Simulation summary

| crystal | theory | remark | reaction energy (each species adsorbed separately) [eV] |
|---|---|---|---|
| breakdown of Si(CH3)2(OH) already adsorbed on ruthenium (0001) into Si(CH3)2* and OH* | optB88-vdW//rev-vdW-DF2 | not checked against measurements | 0.39 |
| reaction Mo(CH2CHCH2)Cp(CO)* → Mo(CH2CHCH2)(CO)* + (Cp)* on Mo(110) | RPBE//rev-vdW-DF2 | this method puts whole depositions too far uphill | -0.30 |